gaseous IrCp(CO), name: carbonyl(cyclopentadienyl)iridium | G0W0@ωB97X-D3(BJ)//ωB97X-D3(BJ) (remark: not checked against measurements; a ground state's spin is unsure) | binding energy of occupied level 7 (counted from the highest, with levels of like energy grouped): 9.6 eV | binding energy of occupied level 8 (counted from the highest, with levels of like energy grouped): 10.1 eV | binding energy of occupied level 9 (counted from the highest, with levels of like energy grouped): 10.3 eV | binding energy of occupied level 10 (counted from the highest, with levels of like energy grouped): 10.7 eV | binding energy of occupied level 11 (counted from the highest, with levels of like energy grouped): 11.2 eV | binding energy of occupied level 12 (counted from the highest, with levels of like energy grouped): 13.7 eV
gaseous Bi(NMe2)2, name: bis(dimethylamido)bismuth | G0W0@ωB97X-D3(BJ)//ωB97X-D3(BJ) (remark: not checked against measurements) | binding energy of occupied level 7 (counted from the highest, with levels of like energy grouped): 10.6 eV | binding energy of occupied level 8 (counted from the highest, with levels of like energy grouped): 11.0 eV | binding energy of occupied level 9 (counted from the highest, with levels of like energy grouped): 12.8 eV | binding energy of occupied level 10 (counted from the highest, with levels of like energy grouped): 13.6 eV | binding energy of occupied level 11 (counted from the highest, with levels of like energy grouped): 14.5 eV | binding energy of occupied level 12 (counted from the highest, with levels of like energy grouped): 14.6 eV
gaseous RuH2Cl, name: chlorodihydridoruthenium | G0W0@ωB97X-D3(BJ)//ωB97X-D3(BJ) (remark: not checked against measurements; a species has a lower, rearranged form) | binding energy of occupied level 7 (counted from the highest, with levels of like energy grouped): 11.9 eV | binding energy of occupied level 8 (counted from the highest, with levels of like energy grouped): 12.0 eV | binding energy of occupied level 9 (counted from the highest, with levels of like energy grouped): 12.3 eV | binding energy of occupied level 10 (counted from the highest, with levels of like energy grouped): 12.3 eV | binding energy of occupied level 11 (counted from the highest, with levels of like energy grouped): 12.4 eV | binding energy of occupied level 12 (counted from the highest, with levels of like energy grouped): 12.4 eV
gaseous GaMe2, name: dimethylgallium | G0W0@ωB97X-D3(BJ)//ωB97X-D3(BJ) (remark: not checked against measurements) | binding energy of occupied level 7 (counted from the highest, with levels of like energy grouped): 21.8 eV | binding energy of occupied level 8 (counted from the highest, with levels of like energy grouped): 22.2 eV | binding energy of occupied level 9 (counted from the highest, with levels of like energy grouped): 25.7 eV
gaseous GeCl3(hfac), name: trichloro(hexafluoroacetylacetonato)germane | G0W0@ωB97X-D3(BJ)//ωB97X-D3(BJ) | binding energy of occupied level 7 (counted from the highest, with levels of like energy grouped): 13.0 eV | binding energy of occupied level 8 (counted from the highest, with levels of like energy grouped): 13.3 eV | binding energy of occupied level 9 (counted from the highest, with levels of like energy grouped): 14.6 eV | binding energy of occupied level 10 (counted from the highest, with levels of like energy grouped): 15.3 eV | binding energy of occupied level 11 (counted from the highest, with levels of like energy grouped): 15.4 eV | binding energy of occupied level 12 (counted from the highest, with levels of like energy grouped): 15.6 eV
gaseous Co(CO), name: carbonylcobalt | G0W0@ωB97X-D3(BJ)//ωB97X-D3(BJ) (remark: not checked against measurements; spin-contaminated) | binding energy of occupied level 7 (counted from the highest, with levels of like energy grouped): 9.7 eV | binding energy of occupied level 8 (counted from the highest, with levels of like energy grouped): 15.2 eV | binding energy of occupied level 9 (counted from the highest, with levels of like energy grouped): 15.4 eV | binding energy of occupied level 10 (counted from the highest, with levels of like energy grouped): 18.6 eV | binding energy of occupied level 11 (counted from the highest, with levels of like energy grouped): 34.3 eV
gaseous CCl2I, name: dichloroiodomethyl radical | G0W0@ωB97X-D3(BJ)//ωB97X-D3(BJ) (remark: not checked against measurements) | binding energy of occupied level 7 (counted from the highest, with levels of like energy grouped): 14.0 eV | binding energy of occupied level 8 (counted from the highest, with levels of like energy grouped): 15.0 eV | binding energy of occupied level 9 (counted from the highest, with levels of like energy grouped): 15.4 eV | binding energy of occupied level 10 (counted from the highest, with levels of like energy grouped): 16.1 eV | binding energy of occupied level 11 (counted from the highest, with levels of like energy grouped): 18.9 eV | binding energy of occupied level 12 (counted from the highest, with levels of like energy grouped): 19.5 eV
gaseous Co(CO)(NO)(py), name: carbonyl(nitrosyl)(pyridine)cobalt | G0W0@ωB97X-D3(BJ)//ωB97X-D3(BJ) (remark: not checked against measurements; spin-contaminated) | binding energy of occupied level 7 (counted from the highest, with levels of like energy grouped): 8.2 eV | binding energy of occupied level 8 (counted from the highest, with levels of like energy grouped): 8.2 eV | binding energy of occupied level 9 (counted from the highest, with levels of like energy grouped): 8.5 eV | binding energy of occupied level 10 (counted from the highest, with levels of like energy grouped): 9.3 eV | binding energy of occupied level 11 (counted from the highest, with levels of like energy grouped): 10.7 eV | binding energy of occupied level 12 (counted from the highest, with levels of like energy grouped): 11.6 eV
gaseous IrF2Cl, name: chlorodifluoroiridium | G0W0@ωB97X-D3(BJ)//ωB97X-D3(BJ) (remark: not checked against measurements) | binding energy of occupied level 7 (counted from the highest, with levels of like energy grouped): 12.3 eV | binding energy of occupied level 8 (counted from the highest, with levels of like energy grouped): 13.2 eV | binding energy of occupied level 9 (counted from the highest, with levels of like energy grouped): 13.3 eV | binding energy of occupied level 10 (counted from the highest, with levels of like energy grouped): 13.7 eV | binding energy of occupied level 11 (counted from the highest, with levels of like energy grouped): 14.7 eV | binding energy of occupied level 12 (counted from the highest, with levels of like energy grouped): 15.0 eV
gaseous Mo(O)MeCl, name: chloro(methyl)oxomolybdenum | G0W0@ωB97X-D3(BJ)//ωB97X-D3(BJ) (remark: not checked against measurements) | binding energy of occupied level 7 (counted from the highest, with levels of like energy grouped): 12.3 eV | binding energy of occupied level 8 (counted from the highest, with levels of like energy grouped): 12.9 eV | binding energy of occupied level 9 (counted from the highest, with levels of like energy grouped): 13.7 eV | binding energy of occupied level 10 (counted from the highest, with levels of like energy grouped): 14.3 eV | binding energy of occupied level 11 (counted from the highest, with levels of like energy grouped): 14.3 eV | binding energy of occupied level 12 (counted from the highest, with levels of like energy grouped): 14.6 eV
gaseous ScH(OiPr)2, name: hydridodiisopropoxoscandium | G0W0@ωB97X-D3(BJ)//ωB97X-D3(BJ) (remark: not checked against measurements) | binding energy of occupied level 7 (counted from the highest, with levels of like energy grouped): 13.9 eV | binding energy of occupied level 8 (counted from the highest, with levels of like energy grouped): 14.8 eV | binding energy of occupied level 9 (counted from the highest, with levels of like energy grouped): 15.4 eV | binding energy of occupied level 10 (counted from the highest, with levels of like energy grouped): 16.2 eV | binding energy of occupied level 11 (counted from the highest, with levels of like energy grouped): 19.2 eV | binding energy of occupied level 12 (counted from the highest, with levels of like energy grouped): 22.5 eV
gaseous SiCpCl, name: chloro(cyclopentadienyl)silicon | G0W0@ωB97X-D3(BJ)//ωB97X-D3(BJ) | binding energy of occupied level 7 (counted from the highest, with levels of like energy grouped): 14.3 eV | binding energy of occupied level 8 (counted from the highest, with levels of like energy grouped): 16.2 eV | binding energy of occupied level 9 (counted from the highest, with levels of like energy grouped): 18.0 eV | binding energy of occupied level 10 (counted from the highest, with levels of like energy grouped): 18.5 eV